First-principles data

- Ir6Zn3Al2Ga (Immm), +2.4% shear strain between [001] and [010]: GGA-PBEsol lowest optical phonon frequency at Γ (imaginary shown as negative) 81.11 cm⁻¹
- SrLaPd6Au4 (No. 71): r²SCAN E_form -0.6 eV atom⁻¹
- Pt2Ge (I4/mmm): HSE12 electronic density of states near the Fermi level (within about 0.2 eV) 0.202 states/eV per atom, Fermi velocity averaged over the Fermi surface 13.31 10⁵ m/s
- InAl4As4Sb (Imm2): GGA-PBEsol m_e* 0.11 m_e
- Au3Ag2 (C2/m): GGA-PBEsol average volume per atom 17 Å3/atom
- CsLiH2 (R3m): HSE E_form 0.0 eV atom⁻¹
- GaBNAs (No. 187), +0.5% biaxial strain parallel to (0001): rev-vdW-DF2 strain-induced change in total energy 1.060 meV/atom, mean in-plane normal stress in the tension-positive convention 2.420 GPa
- Mg2CdZn2Te5 (No. 44): r²SCAN+D3(BJ) E_form -0.7 eV atom⁻¹
- CoSnSi (F-43m), on the lattice of CoAlSi: LDA (VWN) electronic density of states near the Fermi level (within about 0.2 eV) 0.343 states/eV per atom, Fermi velocity averaged over the Fermi surface 7.879 10⁵ m/s, highest spin moment of any atom 0.000 Bohr magnetons
- cesium hexafluorobromate (No. 166), +2.25% biaxial strain parallel to (11-20): HISS+SOC lowest optical phonon frequency at Γ (imaginary shown as negative) -26.44 cm⁻¹
- ZrNbGaC (No. 186): r²SCAN E_form -0.8 eV atom⁻¹
- ZnIn2 (No. 140): WC average volume per atom 22 Å3/atom